fully H-passivated, Si-terminated 4H-SiC(0001), one H per top Si, recoil ejection of SiH from the surface, kick 50° from the outward normal at a random open azimuth to the group SiH as a whole, which has 3 Si-C bonds to the surface and whose Si lies 1.49 Å below the highest atom, 0.98 nm² cell at 0 K, one trajectory after a recoil of 14.91 eV by r2SCAN molecular dynamics → vertical displacement of SiH at 8.36 fs 0.52 Å, vertical displacement of SiH at 17.41 fs 1.00 Å, vertical displacement of SiH at 29.84 fs 1.53 Å, vertical displacement of SiH at 43.39 fs 2.02 Å, vertical displacement of SiH at 59.97 fs 2.52 Å, vertical displacement of SiH at 78.38 fs 3.01 Å